First-principles data

Formula & Symmetry & Functional & Surface energy [J/m²] \\
\hline
(101)-oriented As$_2$Mg surface & I4$_1$22, no. 98 & DFT (r2SCAN) & 0.74 \\
(01-11)-oriented InSb$_2$ surface & P-3m1, no. 164 & DFT (r2SCAN) & 0.24 \\